Calculated properties

Task: estimate the GFN1-xTB (tight binding) result for MoNbS₃ in P2₁/m.
Answer: density of states N(E) averaged over approximately EF ± 0.2 eV 0.409 states/eV per atom

Task: estimate the r²SCAN+rVV10 result for 3R-NbSe2 in R3m.
Answer: density of states N(E) averaged over approximately EF ± 0.2 eV 0.882 states/eV per atom and mean Fermi speed 2.409 10⁵ m/s